Simulation summary

We ran r2SCAN on Si (space group Pm3̄m, cubic) (remark: doubtful) and found that its density of states within about 0.4 eV of the Fermi energy is 0.417 states/eV per atom.
We ran PBE+D3(BJ) on Cu₅Zn₃O₈ (space group P4mm, tetragonal) (remark: doubtful) and found that its density of states within about 0.4 eV of the Fermi energy is 0.349 states/eV per atom and its spin polarisation near the Fermi level is -6.30 %.
When AuSbPBr (space group P3m1, trigonal) (at p = 2 GPa) is calculated with RPBE, the density of states within about 0.4 eV of the Fermi energy is 0.416 states/eV per atom.
We ran PBE on Sn₃Ag₅Au₄ (space group P3m1, trigonal) and found that its density of states within about 0.4 eV of the Fermi energy is 0.240 states/eV per atom.
We ran PBEsol on La3Pt2 (space group R-3) and found that its density of states within about 0.4 eV of the Fermi energy is 0.950 states/eV per atom.
When Bi₂Y (space group Cmce, orthorhombic) is calculated with PBEsol, the density of states within about 0.4 eV of the Fermi energy is 0.403 states/eV per atom.
We ran LDA on NiMn (space group P4/mmm) (on the lattice of PtMn) (remark: doubtful: the run may have ended in a false, metastable or unconverged electronic or spin state) and found that its density of states within about 0.4 eV of the Fermi energy is 0.995 states/eV per atom and its maximum atom-resolved spin moment is 3.242 μB.
When Mn₆Fe₃GeSi₂ (space group P3̄m1, trigonal) (-2.25% equibiaxial strain in (0001)) is calculated with LAK, the density of states within about 0.4 eV of the Fermi energy is 0.517 states/eV per atom, the spin polarisation near the Fermi level is -4.31 % and the maximum atom-resolved spin moment is 2.764 μB.
We ran LDA on WZr₂HfF₁₂ (space group R3̄m, rhombohedral) (uniaxial strain ε = +1.5% along [11̄00]) and found that its density of states within about 0.4 eV of the Fermi energy is 0.511 states/eV per atom, its ΔE vs. the undeformed cell is 0.455 meV/atom and its σ_uniaxial (tensile > 0) is 0.625 GPa.
We ran PBE on Al₃Ti₂C₄ (space group P6₃/mmc, hexagonal) (+1% (112̄0) biaxial strain, out-of-plane dimension fixed) and found that its density of states within about 0.4 eV of the Fermi energy is 0.168 states/eV per atom, its ΔE vs. the undeformed cell is 2.910 meV/atom and its avg. in-plane stress (+ = tension) is 4.283 GPa.
We ran LDA (VWN) on TiP (space group Fm3̄m, cubic) (initial symmetry C2/m) and found that its density of states within about 0.4 eV of the Fermi energy is 0.635 states/eV per atom.
When Mo5Si3 (space group P63/mcm) (-3% uniaxial strain along [0001]) is calculated with PBE, the density of states within about 0.4 eV of the Fermi energy is 0.796 states/eV per atom, the ΔE vs. the undeformed cell is 14.85 meV/atom and the σ_uniaxial (tensile > 0) is -10.75 GPa.
We ran WC on CrRe2O9 (space group P4/mmm) and found that its density of states within about 0.4 eV of the Fermi energy is 0.235 states/eV per atom.
When cubic Ti₂C is calculated with LDA, the density of states within about 0.4 eV of the Fermi energy is 0.518 states/eV per atom.
We ran rev-vdW-DF2 on Sn₄C₉Si₃ (space group P3m1, trigonal) (at p = 4 GPa) and found that its density of states within about 0.4 eV of the Fermi energy is 0.164 states/eV per atom.
When V₃WSe₄Te₄ (space group P3m1, trigonal) is calculated with rVV10, the density of states within about 0.4 eV of the Fermi energy is 0.429 states/eV per atom, the spin polarisation near the Fermi level is -16.56 % and the maximum atom-resolved spin moment is 0.891 μB.
When MnS₂ (space group Fd3̄m, cubic) is calculated with LDA, the density of states within about 0.4 eV of the Fermi energy is 0.399 states/eV per atom, the spin polarisation near the Fermi level is -7.35 % and the maximum atom-resolved spin moment is 2.943 μB. In experiments on MnS2 (Pa-3), the ordered moment is 5 μB (for Mn, 4.2 K).
We ran PBEsol on Nb4Co7Cu (space group P2/m) (+1.5% uniaxial strain along [001], other dimensions held) and found that its density of states within about 0.4 eV of the Fermi energy is 1.480 states/eV per atom, its ΔE vs. the undeformed cell is 3.395 meV/atom and its σ_uniaxial (tensile > 0) is 5.434 GPa.
We ran PBEsol on Hf₃CN₂ (space group P6₃22, hexagonal) (+0.8% equibiaxial strain in (0001)) and found that its density of states within about 0.4 eV of the Fermi energy is 0.280 states/eV per atom, its ΔE vs. the undeformed cell is 2.932 meV/atom and its avg. in-plane stress (+ = tension) is 5.059 GPa.
We ran LDA on MoW₂TaS₈ (space group P6̄m2, hexagonal) (-1% equibiaxial strain in (0001)) and found that its density of states within about 0.4 eV of the Fermi energy is 0.176 states/eV per atom.
When Al₃Zr₂C₄ (space group P6₃/mmc, hexagonal) is calculated with PBE, the density of states within about 0.4 eV of the Fermi energy is 0.112 states/eV per atom.
We ran r2SCAN on InAlSc₂Y₂Sb₆ (space group P2/m, monoclinic) and found that its density of states within about 0.4 eV of the Fermi energy is 0.360 states/eV per atom.
We ran RPBE on In₂Al₇Ni₆ (space group R3, rhombohedral) and found that its density of states within about 0.4 eV of the Fermi energy is 0.300 states/eV per atom.
We ran PBE on NiCo₃Si₈ (space group Pmmm, orthorhombic) and found that its density of states within about 0.4 eV of the Fermi energy is 0.265 states/eV per atom.
We ran LDA on Pd7Se2 (space group P21/c) and found that its density of states within about 0.4 eV of the Fermi energy is 0.561 states/eV per atom.
When MoTi₂ZrSi₈ (space group C222, orthorhombic) (-3.6% [001] uniaxial strain, lateral dimensions fixed) is calculated with rev-vdW-DF2, the density of states within about 0.4 eV of the Fermi energy is 0.351 states/eV per atom.
We ran r2SCAN on CoNiSi4 (space group C2/m) and found that its density of states within about 0.4 eV of the Fermi energy is 0.167 states/eV per atom.
We ran LDA on V₃MoSe₈ (space group C2/m, monoclinic) (-1.6% equibiaxial strain in (001)) and found that its density of states within about 0.4 eV of the Fermi energy is 0.725 states/eV per atom, its spin polarisation near the Fermi level is 3.08 % and its maximum atom-resolved spin moment is 0.811 μB.
When SnInCu₉Sb (space group P4mm, tetragonal) (with the lattice vectors of Ag₉InSnSb) is calculated with PBE, the density of states within about 0.4 eV of the Fermi energy is 0.324 states/eV per atom.
When SnNb₃S₆Se₂ (space group Pm, monoclinic) is calculated with optB88-vdW, the density of states within about 0.4 eV of the Fermi energy is 0.518 states/eV per atom.
When Al₂Pt₈Te (space group P4/mmm, tetragonal) is calculated with PBEsol, the density of states within about 0.4 eV of the Fermi energy is 0.432 states/eV per atom.
We ran LDA on MoW₃S₄Te₄ (space group Pm, monoclinic) (uniaxial strain ε = +1% along [010]) and found that its density of states within about 0.4 eV of the Fermi energy is 0.322 states/eV per atom, its ΔE vs. the undeformed cell is 1.087 meV/atom and its σ_uniaxial (tensile > 0) is 1.497 GPa.